Computed values

r²SCAN+SOC predicts that a neutral Ca-on-Pt antisite (site 1 of 2) in CaPt2 (P63/mmc) (36-atom cell) has a density of states within about 0.4 eV of the Fermi level of 0.504 states/eV per atom. r²SCAN+SOC predicts that the (101) surface of ZnAgZr4 (No. 123) (9.4 Å slab) has a surface energy of 1.90 J/m2. optB88-vdW predicts that a neutral N vacancy (site 1 of 4) in InB3N4 (P3m1) (32-atom cell, from the pure elements) (remark: doubtful: it includes the strain energy of another functional's geometry) has a formation energy of -1.70 eV. HSE06 gives the (010) surface of ZnNi2SrF8 (No. 65) (10.5 Å slab) an ionization energy of 8.13 eV.